First-principles data

r2SCAN meta-GGA gives Se(Si)-O(i) in Si-I (N↑ − N↓ equivalent to 0 μB at q = +2 and 1 μB at q = +1) an offset ΔQ of the potential energy curve minima for charge states +2 and +1 of 0.70 amu^½ Å and a peak atomic displacement for the +2/+1 charge-state pair of 0.05 Å.
DD-r2SCAN predicts that F(C)-V(Si) in 4H-SiC [P63mc] (at the hexagonal C site and the quasi-cubic Si site, total magnetic moment 0 μB (charge -1) and 1 μB (charge -2), metastable state of charge -2) has an offset ΔQ of the potential energy curve minima for charge states -1 and -2 of 1.74 amu^½ Å and a peak atomic displacement for the -1/-2 charge-state pair of 0.34 Å.